[LDA] tetragonal Al4Li3Mg [P-4m2, #115], neutral antisite Mg on the Al sublattice (Mg_Al) (next to 4 Al and 8 Li), supercell size: 32 atoms (remark: doubtful): density of states within about 0.4 eV of the Fermi level = 0.315 states/eV per atom
[r2SCAN+SOC] Ca3Au8Sn3 [P-1], neutral Au-on-Sn antisite (8-fold site), 28-atom cell: density of states within about 0.4 eV of the Fermi level = 0.369 states/eV per atom
[PBEsol] triclinic Br3Cl3HgInTl [P1, #1]: mean electronic relative permittivity = 4.067, long-wavelength refractive index (mean over directions) = 2.017
[HSE06] Ga5PAs2Sb2 [I-4m2], (100) surface, 8.2 Å film: surface energy = 0.58 J/m²
[BLYP] orthorhombic Ge6S2Se3SnTe2 [Imm2, #44] (remark: doubtful: it includes the strain energy of another functional's geometry): energy of formation = -0.16 eV per atom
[HSE06] trigonal F6NaPtRb [P312, #149]: calculated widest gap near the Fermi level = 5.006 eV, calculated gap between filled and empty levels = 5.006 eV
[r2SCAN] CaCu2Zn3 [P6/mmm], neutral Zn vacancy, 36-atom cell, from the pure elements: defect formation energy = 1.27 eV
[PBEsol] orthorhombic ordered Ba0.75Sr0.25Se0.75Te0.25 [Pmmm, #47]: volume = 35.6 Å³ per atom
[PBEsol] orthorhombic HgSnSr [Cmc21, #36], neutral C in an interstitial position (C_i), supercell size: 24 atoms (remark: doubtful: the cells may differ in a second way, such as a distortion that only some of them made, so their differences needn't come from the stated change): density of states within about 0.4 eV of the Fermi level = 0.343 states/eV per atom
[r2SCAN] Cd3HgZn2Te6 [P3m1], neutral Hg-on-Te antisite (site 4 of 6), 36-atom cell, from the pure elements (remark: doubtful: it includes the strain energy of another functional's geometry): defect formation energy = 3.08 eV
[r2SCAN] AgAl5 [P4/mmm], Cd substituting for Al (site 1 of 3), 1 in 20: density of states within about 0.4 eV of the Fermi level = 0.369 states/eV per atom
[MS-B86bl] tetragonal Co2IrNi [I-4m2, #119], neutral Ir vacancy (V_Ir), supercell size: 32 atoms: density of states within about 0.4 eV of the Fermi level = 0.968 states/eV per atom, spin polarisation near the Fermi level = -24.55 %, net spin moment of the cell = 40.73 μB, largest spin moment on one atom = 2.063 μB